Calculated properties

DFT (r2SCAN) run on monoclinic Ca2BiF (space group P2_1/c, monoclinic) finished: atomic volume = 26 Å³/atom
hybrid DFT (HSE06) run on orthorhombic PZO, S substituting for O (site 5 of 5), 1 out of 24 (remark: doubtful) finished: ΔE_sub = 2.8 eV
MACE-MPA-0 (machine-learned potential) run on hexagonal Co5Cu (space group P-6m2, hexagonal) finished: Voigt–Reuss–Hill shear modulus = 80.18 GPa, E_VRH = 209.9 GPa, elastic stiffness c11 = 305.6 GPa, elastic stiffness c12 = 150.2 GPa, elastic stiffness c13 = 96.26 GPa, elastic stiffness c33 = 349.6 GPa
SevenNet-l3i5 (machine-learned potential) run on wolframite-type MgMoO4 (space group P2/c), (110) surface, 7.2 Å film finished: surface energy σ = 0.6 J m⁻²
DFT (PBEsol) run on cubic Sr2TaRuO6 (space group Fm-3m, cubic), Nb substituting for Ta, 1 out of 4 finished: N(E) within ~0.4 eV of E_F = 0.372 states/eV per atom, spin polarization ratio near the Fermi energy = -28.81 %, total magnetic moment per cell = 3.089 μB, largest atomic spin magnetic moment = 0.601 μB
CAM-B3LYP run on tetragonal tungsten(VI) oxide (space group P-42_1m, tetragonal) finished: calculated largest eigenvalue gap in the neighborhood of the Fermi level = 5.460 eV, calculated E_gap (HOMO-LUMO) = 5.460 eV; vs expt.: WO3 (P21/c): band gap = 2.7 eV
optPBE-vdW run on trigonal TaNbW4 (space group P-3m1, trigonal), (11-20) surface plane, 6.8 Å slab (remark: doubtful: it includes the strain energy of another functional's geometry) finished: surface energy σ = 3.1 J m⁻²
r2SCAN+rVV10 run on In3Ga3SSe5, Ge substituting for Ga (next to 1 In, 2 S and 1 Se) in a sheet, 1 out of 9 (remark: doubtful) finished: work function = 4.7 eV